First-principles data

Crystal; Symmetry; Case; Functional; Remark; Ionization potential [eV]
PbO2; C2/m; (100)-oriented surface, 7.8 Å thick film; HISS; -; 9.04
Sc2TiO5; Cmcm; (001) surface, 20.0 Å film; HSE06; -; 8.36
Sn2Ge2S3Se5; Pm; two-dimensional (2D) nanosheet, 3-layer; HSE06+D3; doubtful; 6.60
Ag2SrGeS4; Pmn21; (110)-oriented surface, 10.6 Å thick film; r²SCAN+rVV10; -; 5.13